Computed values

[DFT (PBEsol)] Ba2Ta2O7 (Imma): heat of formation = -3.06 eV/atom
[r2SCAN+SOC] W2HfSi2C5 (P3m1, #156): heat of formation = 0.18 eV/atom
[LAK] zinc lanthanum silicide Zn2LaSi2 (P4/mmm, #123): heat of formation = -0.37 eV/atom
[hybrid DFT (HSE06)] zirconium vanadium carbide ZrV3C4 (Pm-3m, #221): heat of formation = -0.47 eV/atom
[PBEsol+SOC] HfGe5N8 (F-43m, #216) (remark: doubtful: it includes the strain energy of another functional's geometry): heat of formation = -0.30 eV/atom
[DFT (r2SCAN)] yttrium scandium oxide Y3ScO (Pm-3m, #221): heat of formation = -1.22 eV/atom
[PET-OMat-S (machine-learned potential)] Ti2CdN (Cmcm): heat of formation = -1.00 eV/atom
[DFT (PBEsol)] Mg2Cd4S3Se3 (P3m1): heat of formation = -0.84 eV/atom
[DFT (r2SCAN)] palladium zinc arsenide Pd5ZnAs (P4/mmm, #123): heat of formation = -0.43 eV/atom
[DFT (PBEsol)] beryllium cadmium telluride BeCd3Te4 (R3m, #160): heat of formation = -0.31 eV/atom
[r2SCAN+D3(BJ)] Ca4Cl3FAt4 (I-42m, #121): heat of formation = -2.44 eV/atom
[r2SCAN+D3(BJ)] BaInSi2Ge (Imm2, #44) (remark: doubtful: it includes the strain energy of another functional's geometry): heat of formation = -0.14 eV/atom
[RPA@r2SCAN] CoSi2 (I4/mcm): heat of formation = -0.19 eV/atom; vs measured: CoSi2 (Fm-3m): formation enthalpy -24.6 kcal/mol, or -0.356 eV/atom (298 K)
[DFT (r2SCAN)] TiNb2Rh3 (P4/mmm): heat of formation = -0.59 eV/atom
[N12] Zn4Se3Te (Cm): heat of formation = -0.56 eV/atom
[BLYP] Pd-In compound PdIn2 (I4/mcm, #140): heat of formation = -0.33 eV/atom
[hybrid DFT (HSE06)] molybdenum titanium telluride Mo2TiTe6 (C2/m, #12) (remark: doubtful: it includes the strain energy of another functional's geometry): heat of formation = -0.42 eV/atom
[DFT (r2SCAN)] TaTiGe2Si2 (C2): heat of formation = -0.37 eV/atom
[PET-OMat-S (machine-learned potential)] HfZr2Pt3Ni3Zn3 (Imm2): heat of formation = -0.64 eV/atom
[r2SCAN+rVV10] W-Co-Al compound WCo3Al2 (P4/mmm, #123): heat of formation = -0.30 eV/atom
[PET-OMAD-S (machine-learned potential)] Ti3W5 (I-4m2): heat of formation = -0.06 eV/atom
[DFT-LDA] Mg3SSe2 (P3m1, #156): heat of formation = -1.33 eV/atom
[DFT (PBEsol)] Fr2NbOF5 (I4mm, #107): heat of formation = -2.99 eV/atom
[DFT (PBEsol)] ordered Ga0.75Al0.25Sb0.25As0.75 (Pmm2, #25): heat of formation = -0.26 eV/atom
[PET-OMat-S (machine-learned potential)] palladium silicide Pd5Si (R32, #155): heat of formation = -0.26 eV/atom
[vdW-DF] La-Ag compound LaAg5 (F-43m, #216): heat of formation = -0.20 eV/atom
[r2SCAN+rVV10] CaAlSiN3 (P21): heat of formation = -1.58 eV/atom
[PET-MAD-S 1.6 (machine-learned potential)] In4Al3P4Bi3 (R3m, #160): heat of formation = -0.21 eV/atom
[DFT (PBEsol)] yavapaiite-type BaGeP2O8: heat of formation = -2.47 eV/atom
[AM05] Ca-Y-Cu-Ga compound CaYCu2Ga4 (Amm2, #38) (remark: doubtful: it includes the strain energy of another functional's geometry): heat of formation = -0.48 eV/atom
[revTPSS] Rb4AuBr2Cl (P2/m, #10): heat of formation = -1.42 eV/atom
[r2SCAN+D3(BJ)] In2GaSb3 (Imm2) (remark: doubtful: it includes the strain energy of another functional's geometry): heat of formation = -0.20 eV/atom